crystal & symmetry & case & method & heat of formation [eV atom⁻¹] & experimental value \\
\hline
tetragonal lithium thallium magnesium telluride (LiTlMgTe2) & I-4m2, No. 119 & - & r2SCAN+rVV10 & -0.84 & - \\
hexagonal Fe3GeTe2 & P6_3/mmc, No. 194 & - & r2SCAN+rVV10 & -0.08 & - \\
tetragonal cesium neptunium oxide (CsNpO4) & P4/mmm, No. 123 & - & PBE & -2.46 & - \\
BaLaSbO & P4/nmm & - & r2SCAN+rVV10 & -2.31 & - \\
orthorhombic potassium manganese oxide (K2MnO4) & Pnma, No. 62 & - & r2SCAN+U & -1.69 & formation enthalpy = -1180 kJ/mol, or -1.747 eV/atom (orthorhombic) \\
orthorhombic cesium lithium vanadium oxide (Cs2LiVO4) & Cmc2_1, No. 36 & - & r2SCAN+rVV10 & -2.50 & - \\
Na5Sc3Zr2Se10 & C2/m & no spin & r2SCAN+rVV10 & -1.72 & - \\
Mg2ScO2(BO3) & P2/m & - & r2SCAN & -3.10 & - \\
Ba2AlRuO6 & P4/mmm & - & r2SCAN & -2.52 & - \\
monoclinic potassium titanium oxide (K2Ti6O13) & C2/m, No. 12 & - & r2SCAN+rVV10 & -3.20 & - \\
orthorhombic intermetallic Ba3Al4 & Immm, No. 71 & - & r2SCAN & -0.22 & - \\
tetragonal cobalt tantalum telluride (CoTaTe) & P4/nmm, No. 129 & - & r2SCAN+rVV10 & 0.04 & - \\